Computed values

- Sr2PdAu3Sb4 (strontium palladium gold antimonide) (P-4m2): r2SCAN+rVV10 volume 24.9 Å³ per atom
- MgIrP (magnesium iridium phosphide) (P2_1/c): DFT-r2SCAN unscreened plasma energy of free electrons 1.99 eV, least unscreened plasma energy over polarisations 1.72 eV, lowest plasmon 20.93 eV, sunlight absorbed by an opaque piece 53 %, daylight through a 10 nm film 29 %, width of hyperbolic range 0.00 eV
- C8H12BrN3O3S (P2_1): r2SCAN+rVV10 mean Bader basin volume (C) 7.6 Å³, mean Bader basin volume (H) 4.9 Å³, mean Bader basin volume (O) 15.7 Å³, mean Bader basin volume (N) 13.0 Å³, mean Bader basin volume (S) 25.9 Å³, mean Bader basin volume (Br) 40.1 Å³
- TlInSnCl6 (P312): r2SCAN+rVV10 shifted to the HSE06 gap onset of direct absorption at 1 per μm 3.84 eV, computed onset above band gap 0.40 eV, onset of direct absorption at 10 per μm 4.57 eV, direct absorption at 589 nm 0.00 per μm, efficiency of an ideal solar cell 0.5 μm thick by direct absorption 0.2 %
- Y2W4Zn3C3 (C2/c): DFT-r2SCAN resistivity times mean free path along worst axis 37.3 ×10⁻¹⁶ Ω m²
- intermetallic NbWRhIr (I-4m2): DFT-r2SCAN (remark: metallic, and in good metals electrons carry most of the heat) bulk over shear modulus 2.20, longitudinal sound speed 5.51 km/s, transverse sound speed 2.93 km/s, mean sound speed 3.28 km/s, Debye temperature 394 K, minimum lattice thermal conductivity 1.0 W/(m K)
- Ca3Ni2Zn2P4 (calcium nickel zinc phosphide) (P-3m1): DFT-r2SCAN field gradient Vzz (Zn) 2.92 ×10²¹ V/m², field gradient's asymmetry (Zn) 0.00, quadrupole coupling size (Zn) 8.61 MHz, highest NQR line (Zn) 2.58 MHz
- VO(SeO4) (C2/c): r2SCAN shifted to the HSE06 gap refractive index at long wavelengths 2.07, electronic permittivity 4.28, refractive index at 589 nm 2.15, birefringence at long wavelengths 0.475, birefringence at 589 nm 0.567, onset of direct absorption at 1 per μm 2.81 eV
- intermetallic Zr6Os7Al16 (Fm-3m): DFT-r2SCAN mean Bader basin volume (Zr) 16.2 Å³, mean Bader basin volume (Os) 36.5 Å³, mean Bader basin volume (Al) 7.2 Å³
- Ba2GeSe4 (P2_1/m): r2SCAN+rVV10 shifted to the HSE06 gap refractive index at long wavelengths 2.38, electronic permittivity 5.67, refractive index at 589 nm 2.55, birefringence at long wavelengths 0.060, birefringence at 589 nm 0.095, onset of direct absorption at 1 per μm 2.40 eV
- intermetallic Sr2MgNiIn6 (P-3m1): DFT-r2SCAN unscreened plasma energy of free electrons 4.22 eV, least unscreened plasma energy over polarisations 3.93 eV, lowest plasmon 11.04 eV, plasmonic quality −ε1/ε2 at 633 nm 0.26, sunlight absorbed by an opaque piece 35 %, daylight through a 10 nm film 23 %
- Fe4CoSiB2 (I4/mcm): DFT-r2SCAN absorption of a small sphere in water (400 to 700 nm) 17 μm²/μm³, absorption of a small sphere in water (700 to 1350 nm) 6.5 μm²/μm³
- RbCdIrCl6 (rubidium cadmium iridium chloride) (P312): DFT-r2SCAN r2SCAN gap without the coupling 2.63 eV
- Y3CuAl3 (C2/m): DFT-r2SCAN energy of formation -0.45 eV per atom
- intermetallic NbPd9Bi2 (P4/mmm): DFT-r2SCAN mean Bader basin volume (Nb) 12.6 Å³, mean Bader basin volume (Pd) 16.6 Å³, mean Bader basin volume (Bi) 19.6 Å³
- C16H11BrO2 (P-1): r2SCAN+rVV10 mean electron mass 3.50 electron masses